Relaxed structures from a DFT study of As on Se's site in Zn4SeS3 (P-43m)

They can include metastable forms and reference structures, such as a clean host or a free molecule. Learned potentials proposed many of the starting structures, and made any amorphous part.

A periodic cell (AsS18Se5Zn24, charge +3), relaxed in r2SCAN:
48
Lattice="-5.4591 -5.4591 5.4591 -5.4591 5.4591 5.4591 -5.4591 0 -10.9182" pbc="T T T"
Zn -9.661 -1.515 -6.677
Zn -7.018 1.236 -6.722
S -8.08 -2.706 -5.478
Se -5.422 -0.008 -5.473
S -8.234 2.741 -5.426
Zn -6.761 -1.377 -4.04
Zn -9.608 1.419 -4.04
Zn -9.03 -3.88 -3.865
S -11.095 -3.192 -2.982
S -2.729 -0.066 -2.782
S -8.154 0.043 -2.805
S -10.951 2.832 -2.786
S -13.66 0.006 -2.691
Zn -12.236 1.432 -1.455
Zn -4.06 -1.425 -1.388
Zn -6.832 1.439 -1.444
Zn -9.526 4.041 -1.407
Zn -9.14 -1.118 -1.151
Se -10.896 -0.006 -0.051
Se -5.466 0.013 -0.065
S -8.173 2.722 -0.059
S -8.121 -2.777 -0.01
Zn -9.496 -4.083 1.35
Zn -12.263 -1.425 1.34
Zn -6.806 -1.377 1.342
Zn -6.866 4.024 1.328
Zn -9.49 1.439 1.358
Zn -1.558 -1.241 1.552
Zn -4.214 1.241 1.551
S -5.392 -2.702 2.644
S -10.874 -2.75 2.663
S -8.113 0.041 2.675
S -10.884 2.704 2.729
S -13.551 -0.077 2.753
S -5.521 2.739 2.759
S -2.971 -0.082 2.962
Zn -6.974 -3.901 3.61
Zn -9.733 -1.117 3.712
Zn -3.862 3.824 3.835
Zn -12.215 1.364 4.078
Zn -6.882 1.412 4.14
Se -10.828 -0.044 5.494
Se -5.541 -0.033 5.539
S -8.132 2.824 5.491
S -7.982 -3.163 5.64
As -6.142 -4.53 6.095
Zn -9.429 1.425 6.799
Zn -6.906 -1.386 6.896

A periodic cell (AsS18Se5Zn24, charge +3), relaxed in r2SCAN with forces of up to 0.12 eV/Å left:
48
Lattice="-5.4591 -5.4591 5.4591 -5.4591 5.4591 5.4591 -5.4591 0 -10.9182" pbc="T T T"
Zn -9.299 3.818 -7.074
Zn -6.952 1.234 -6.787
Zn -9.646 -1.509 -6.638
S -8.089 -2.749 -5.463
Se -5.397 0.001 -5.479
S -8.176 2.724 -5.455
Se -11.008 -0.04 -5.352
Zn -6.758 -1.378 -4.056
Zn -9.58 1.431 -4.066
Zn -9.007 -3.924 -3.819
S -11.139 -3.262 -3.214
S -8.14 0.049 -2.815
S -2.685 -0.026 -2.763
S -10.94 2.866 -2.827
S -13.662 0.042 -2.651
Zn -12.189 1.455 -1.459
Zn -4.039 -1.396 -1.384
Zn -6.822 1.445 -1.446
Zn -9.509 4.038 -1.405
Zn -9.085 -1.097 -1.129
Se -10.876 -0.011 -0.059
Se -5.468 0.019 -0.053
S -8.099 -2.804 -0.035
S -8.178 2.706 -0.043
Zn -12.23 -1.434 1.34
Zn -6.83 -1.382 1.325
Zn -6.876 4.029 1.325
Zn -9.47 -4.069 1.369
Zn -9.479 1.399 1.388
Zn -1.652 -1.286 1.553
Zn -4.293 1.281 1.611
S -5.326 -2.633 2.593
S -10.864 -2.76 2.665
S -8.118 -0.008 2.705
S -10.854 2.725 2.722
S -13.503 -0.103 2.775
S -5.562 2.78 2.823
S -2.986 -0.063 2.978
Zn -6.584 -4.126 3.568
Zn -9.569 -1.332 3.86
Zn -12.149 1.348 4.068
Zn -6.878 1.376 4.137
Se -10.794 -0.086 5.486
S -8.145 2.791 5.469
S -8.247 -2.995 5.664
As -6.496 -4.507 5.941
Zn -9.429 1.411 6.791
Zn -7.019 -1.355 6.853
